crystal, symmetry, theory, calculated bandgap energy [eV]
ordered In0.6Ga0.4P0.2As0.8, "Cm, no. 8", LDA, 0.00
K2MgGeSe4, I-42m, HSE06, 3.06